Simulation summary

| Compound | Symmetry | Case | Method | Strain component in the direction normal to (0001) [%] |
|---|---|---|---|---|
| Cu3Sn | P6_3/mmc | +2% (0001) biaxial strain | DFT-r2SCAN | -1.702 |
| GaAlB3N5 | R3m | -0.75% biaxial strain in the (0001) plane | DFT-r2SCAN | 0.196 |
| 3R-molybdenum(IV) selenide | - | -1.2% (0001) biaxial strain | r2SCAN+D3(BJ) | 0.725 |
| AlB2N3 | P63mc | -1.5% biaxial strain in the (0001) plane | DFT-r2SCAN | 0.351 |
| GaBP2 | R3m | +2% (0001) biaxial strain | DFT-r2SCAN | -0.635 |
| ZnAl4As4S | R3m | +1.6% biaxial strain in the (0001) plane | DFT-r2SCAN | -0.778 |
| Mo2P3 | P-6m2 | +2.25% (0001) biaxial strain | DFT-r2SCAN | -1.200 |
| ordered In0.25Al0.75N | P3m1 | +1.6% (0001) biaxial strain | DFT-r2SCAN | -0.901 |